Simulation summary

formula, system, theory, remark, O 1s core-level shift relative to the same site in the perfect crystal [eV], ΔEB(O 1s) relative to the perfect-crystal O site average [eV]
monoclinic HfO₂, "Nᵢ–Ti_Hf complex, charge +1, atom: O with 1 N at 1.44 Å, 2 Hf at 2.15 to 2.39 Å and 1 Ti at 2.17 Å, 1.4 Å from the defect", PBEsol ΔSCF on r2SCAN geometries, such values missed their lab check, 2.31, 2.07